{"formula": "3R-AgNiO2(01-12)", "sg": "R-3m, no. 166", "xc": "DFT-r2SCAN", "*H2O adsorption energy ΔE from r2SCAN [eV]": -0.59, "*NH3 adsorption energy ΔE from r2SCAN [eV]": -0.71, "H2O adsorption energy minus NH3 adsorption energy with the r2SCAN meta-GGA functional [eV]": 0.115}